Compound & System & Theory & Remark & Final-state energy relative to the isolated neutral dangling bond, gas-phase H$_{2}$ and a hole at the GaN VBM [eV] \\
\hline
an N dangling bond (backed by three Ga) near the interface of Si3N4 on the polar faces of GaN & 1.0 Å into the GaN from interface 2, the N face, (000-1), of GaN against Si3N4, total charge +1, reaction: N-H + H on an anion → bare N + H2 & HSE06 hybrid DFT & one path at one site in one model; the bonds that change differ from those named; the end was held apart, and is no minimum; the H2 is bound to the site; a lower spin state wasn't relaxed; not checked against measurements & -0.61 \\
threefold-coordinated N with a dangling bond (bonded to three Ga) near the Al$_{2}$SiO$_{5}$/GaN(0001) interface & 1.1 Å into the GaN from interface 2, the N face, (000-1), of GaN against Al2SiO5, total charge +1, reaction: among the atoms of N-H + H on an anion, a step that breaks N-H, Al-O, O-H, O-Al, Al-O and Al-O and forms N-H, Al-O, O-Al, Al-O, O-Al and O-H & HISS & one path at one site in one model; an end point may not be fully relaxed; not checked against measurements & -5.91 \\
a Ga dangling bond (backed by three N) near the interface of SiO2 on the polar faces of GaN & 0.7 Å into the GaN from interface 1, the Ga face, (0001), of GaN against SiO2, total charge +1, reaction: Ga-H + H on an anion → bare Ga + H2 & HISS & one path at one site in one model; an end point may not be fully relaxed; the end is hardly a minimum; not checked against measurements & -3.55 \\